a free-standing (100) film of 8 cation layers cut from tetragonal (P42/nmc) ZrO2, indexed on a 3.6 × 3.6 × 5.2 Å cell, with 3 H2O taken up on each face per 37 Å² cell / r²SCAN+rVV10 (remark: not checked against measurements) / interlayer relaxation between cation layers 1 and 2 relative to the bulk (numbered from the surface, averaged over both faces) -15.6 % / interlayer relaxation between cation layers 2 and 3 relative to the bulk (numbered from the surface, averaged over both faces) 11.3 % / interlayer relaxation between cation layers 3 and 4 relative to the bulk (numbered from the surface, averaged over both faces) -6.3 % / interlayer relaxation between cation layers 4 and 5 relative to the bulk (numbered from the surface, averaged over both faces) 5.6 %
*CH$_2$CH + *O → *CH$_2$C + *OH on Ni(111) / rev-vdW-DF2 / d(C–H) at the transition state for the bond being cleaved 1.39 angstrom / length of the forming H-O bond in the transition state 1.31 angstrom / imaginary frequency of the transition state (magnitude, rigid slab) 1533 cm^-1 / net adsorbate charge at the transition state from Bader analysis -1.05 e / ZPE correction to E$_a$,fwd -0.13 eV
the reaction Ru(C6H6)(chd)* → Ru(cyclo[CCHCHCHCHCH])(chd)* + H* on Ru(0001) precovered with 7.5 O per nm², 1.59 nm² cell, chd: 1,3-cyclohexadiene / harmonic transition-state theory on rev-vdW-DF2 (remark: this method missed its lab check on clean surfaces' barriers; the barrier may be too high, as the path starts above the reactants' lowest state; may be too fast, as any rise to the separated fragments isn't counted) / log10 of the forward rate constant in s⁻¹ at 200 °C 5.0 / log10 of the forward rate constant in s⁻¹ at 300 °C 6.5 / log10 of the forward rate constant in s⁻¹ at 400 °C 7.5
gas-phase dissociative electron attachment e⁻ + ZnPh → Zn + Ph⁻ / PBE0-D3(BJ)//ωB97X-D3(BJ) (remark: not checked against measurements) / thermochemical threshold E$_{th}$(0 K) 0.14 eV
perovskite cell of 8 SrTiO$_3$ units with 1 of its strontium atoms replaced by calcium, P1, zero stress / HSE06 on r²SCAN+rVV10 geometries (remark: not checked against measurements) / computed band gap 3.55 eV
amorphous ZrSiO4, reaction Si-O + H2O → Si-OH + H-O of one molecule with one Si-O bond, at one 1.58 Å bond picked as typical, with the attacked Si bonded to 4 O, and the leaving O to 1 Si and 1 Zr at an angle of 140° to the bond / PBE0-D3(BJ) on r²SCAN+rVV10 geometries (remark: a learned potential made the glass; the attacked bond doesn't fully break) / computed zone-centre energy gap of the cell at the reaction's saddle point 6.06 eV / computed HOMO–LUMO gap of the product cell at Γ 6.25 eV
zinc-blende Si$_{0.5}$Ge$_{0.5}$, Ge-site vacancy, an ordered alloy, charge -1, spin 1/2, about Cs symmetry, nucleus: Si with 4 Ge at 2.40 Å, 4.1 Å from the atom with the most spin, mean of 2 alike / r²SCAN on HSE06 geometries (remark: a lower, rearranged state exists; the state is in doubt; the ground state is unsure; the isotropic part lacks core polarization) / A$_{iso}$(²⁹Si) -13.9 MHz / ²⁹Si anisotropic hyperfine parameter b (with A∥ = a + 2b) -2.64 MHz
2L BN (parallel stacking, Ab Bc → Ab Ca sliding), +1% in-plane biaxial strain, sites labeled bottom to top, uppercase for anions and lowercase for cations / optB86b-vdW (remark: not checked against measurements; sensitive to the choice of valence shells) / interlayer adhesion energy 23.88 meV/Å² / energy barrier to lateral sliding of the layers 4.62 meV per unit cell / interlayer sliding barrier per unit area 0.829 meV/Å² / maximum interfacial shear stress between the sliding layers 282 MPa
solid C12H28GeO4 (SMILES CC(C)[O][Ge]([O]C(C)C)([O]C(C)C)[O]C(C)C), I41/a phase, molecular solid, 2 formula units in each primitive cell / PBE0-D4//rev-vdW-DF2 (remark: the same calculation in rev-vdW-DF2 missed its lab check on differences between like compounds) / static energy of sublimation ΔE$_{sub}$, phonons and molecular vibrations excluded 90.8 kJ mol⁻¹ / molar enthalpy of sublimation at T = 298 K 86.7 kJ mol⁻¹ / van der Waals (D4) contribution to the static-lattice sublimation energy 102.6 kJ mol⁻¹
isolated neutral Fe–In atom pair, most stable electronic state found within the spin-unrestricted approach / scalar-relativistic r²SCAN / ⟨S^2⟩ at 0.7 Å separation 0.77 / ⟨S^2⟩ at 0.8 Å separation 0.82 / ⟨S^2⟩ at 0.9 Å separation 2.00 / ⟨S^2⟩ at 1 Å separation 8.76 / ⟨S^2⟩ at 1.1 Å separation 8.76 / ⟨S^2⟩ at 1.2 Å separation 1.51
H* + Ti(CH$_3$)$_2$* → CH$_4$* + Ti(CH$_3$)* on Si-terminated C54-structured TiSi$_2$(111) / r²SCAN+rVV10//rev-vdW-DF2 (remark: this method puts whole depositions too far uphill) / energy of reaction with all species adsorbed separately -0.49 eV
clean surface of InGaZnO$_4$ in the amorphous phase, N atom (in C8H24N4Ta; bonded to 2 C and Ta, and to Ga of the surface) of the adsorbed product of the step Ta(NMe2)5 → Ta(NMe2)4* + NMe2*, adsorbed at an areal density of 0.86/nm² / r²SCAN on r²SCAN+rVV10 geometries (remark: one small patch, and a learned potential made the glass; the product may have lower forms) / atoms-in-molecules (AIM) charge on N in the ground state -1.27 e / q$_{Bader}$(N) with the core hole (hole charge included) -1.20 e / increase in the adsorbate's Bader electron population with the core hole (an overestimate of the charge transfer) 0.26
gas-phase reaction [GaEt]2 → 2 GaEt / ωB97M(2)//PBE0-D3(BJ) / ΔH$_{diss}$(298 K) 38.2 kJ mol⁻¹
hydrogen-terminated 4H-SiC(0001) with one Si-H bond per top-layer Si atom, etch step (*C)3SiH + NF2(g) → (*C)3Si• + NHF2(g) (NF2• taking H), in-plane cell area of 0.98 nm² / HSE06-D3(BJ)//r²SCAN+rVV10 (remark: on the hexagonally stacked one of this polytype's two terraces) / vacuum-aligned lowest unoccupied level of the product slab, free of gaseous products -3.43 eV
H-covered Ge(111) with one adatom bound to each topmost Ge, etch step (*Ge)3GeH + HBr(g) → (*Ge)2GeHBr + *GeH (HBr breaking the Ge-Ge back bond), in-plane cell area of 1.25 nm² / r²SCAN+rVV10 / outward dipole moment of the cell at the TS relative to the unreacted surface -0.59 e Å / partial atomic charge (Hirshfeld) of the reacting Br in the transition structure -0.29 e / partial atomic charge (Hirshfeld) of the reacting H in the transition structure -0.04 e / change in surface-normal dipole per cell with products adsorbed vs. the pre-reaction surface (outward positive) -0.20 e Å
N$_2$ on the Mo/Si-terminated (110) surface of tetragonal MoSi$_2$ / detailed balance with unit sticking on RPBE//rev-vdW-DF2 (remark: the same calculation in rev-vdW-DF2 missed its lab check on binding energies) / base-10 logarithm of the desorption rate constant in s⁻¹ at 200 °C 9.9 / base-10 logarithm of the desorption rate constant in s⁻¹ at 300 °C 10.8 / base-10 logarithm of the desorption rate constant in s⁻¹ at 400 °C 11.4
isolated slab with 8 metal-atom layers built from bulk ferroelectric Pca21 Hf$_{0.5}$Zr$_{0.5}$O$_2$ in the (101) orientation, polarization along the c axis, alternating Hf/Zr layers, per 37 Å² surface cell: 2 adsorbed H$_2$O per side, 1 H⁺ moved from the positive to the negative side / r²SCAN+rVV10 (remark: not checked against measurements) / surface energy per unit area (mean of both faces, relative to the crystal and free H2O at 0 K) 0.35 J m-2 / excess energy over the bulk monoclinic (P21/c) polymorph and free H$_2$O molecules at 0 K 139.4 meV per cation / energy of the uncleaved crystal above the bulk monoclinic phase (space group P21/c) 38.7 meV per cation / H$_2$O uptake energy per cell with respect to the clean slab (negative values favor uptake) -8.527 eV
amorphous In-Ga-Zn oxide (In:Ga:Zn = 10:1:1), O atom (bonded to 3 In; to 4 In without the defect; 3.33 Å from the defect) at an O vacancy holding one H (charge -1; as H on metal; the missing O was bonded to 3 In; nearest metals In at 2.1 Å, In at 2.2 Å, In at 2.3 Å, In at 2.6 Å and In at 3.6 Å) / DFT (r2SCAN) (remark: not checked against measurements; a learned potential made the glass; it may ionize in a larger cell; metals trap two of the electrons, and in HSE06 such forms are almost never as stable as charge +1; without the cell's charged background, about 0.2 eV higher per unit of positive charge; with the core hole its sign may differ) / O 1s XPS binding energy shift (initial-state approximation) referenced to the mean of all O sites in the defect-free film -0.49 eV / initial-state ΔBE(O 1s) vs. the same atom without the defect -0.61 eV
interstitial H in non-crystalline In-Zn oxide of metal ratio In:Zn = 2:1, -1 charge, hydroxyl H on an O linked to Zn at 2.08 Å and In at 2.17, 2.32 Å, next O at 2.53 Å from H / DFT (r2SCAN) (remark: a learned potential made the glass; this method's wavenumbers just missed their lab check) / O-H stretching frequency in the harmonic approximation 3311 cm^-1 / length of the O–H bond 0.981 angstrom / Bader charge of H 0.48 e
elementary step Al(CH$_3$)$_3$Cl* → Al(CH$_3$)$_2$Cl* + CH$_3$* on NiAl(110) with mixed Al/Ni termination / rev-vdW-DF2 (remark: this method puts whole depositions too far uphill) / energy of reaction with all species adsorbed separately -0.54 eV
gas-phase dissociative electron attachment e⁻ + SnMeF → SnMe + F⁻ / B2GP-PLYP-D3(BJ)//ωB97X-D3(BJ) (remark: not checked against measurements) / thermochemical threshold E$_{th}$(0 K) 1.71 eV
the reaction MoO((CH3)3CN)* → MoO* + (CH3)3CN* on Mo(110) / r²SCAN+rVV10//rev-vdW-DF2 (remark: the same calculation in rev-vdW-DF2 missed its lab check; a ligand is bound by another atom than usual; no saddle, and the path may rise further) / E$_a$ along the proposed path (from the adsorbed reactant) 0.42 eV
orthorhombic antipolar Hf$_{0.5}$Zr$_{0.5}$O$_2$ (space group No. 61, Pbca) containing germanium on 6.25% of its cation sites, polar-phase (111) in-plane lattice, ε$_∥$ = +1%, this phase in its lowest-energy epitaxial orientation, single quasirandom Hf$_{15}$Zr$_{15}$Ge$_2$O$_{64}$ supercell / r²SCAN+rVV10 / cell volume per cation 33.56 Å3 / half the trace of the in-plane stress tensor (tensile positive) 5.8 GPa
amorphous Ga2O3, Ga atom (bonded to 4 O; 2.92 Å from the defect) at interstitial H (charge -1; as H on metal; nearest metals Ga at 1.5 Å, Ga at 2.9 Å, Ga at 2.9 Å, Ga at 3.0 Å and Ga at 3.3 Å) / LAK on r²SCAN geometries (remark: such values missed their lab check; a learned potential made the glass; usually not the lowest form at this charge) / ⁷¹Ga quadrupole coupling constant (C_Q) -21.8 MHz